Computed values

With LAK on r2SCAN geometries, we obtain for an O atom (bonded to 2 In and 1 Ga; 3.68 Å from the defect) at an O vacancy holding one H (charge -1; as H on metal; the missing O was bonded to 2 In and 2 Zn; nearest metals In at 1.5 Å, In at 2.1 Å, Zn at 2.5 Å, Zn at 2.6 Å and Ga at 3.9 Å) in InGaZnO4 in a low-density amorphous state at 5.24 g/cm³ (remark: such values missed their lab check; a learned potential made the glass; metals trap two of the electrons, and in HSE06 such forms are almost never as stable as charge +1) a quadrupole coupling C_Q of ¹⁷O of 4.13 MHz.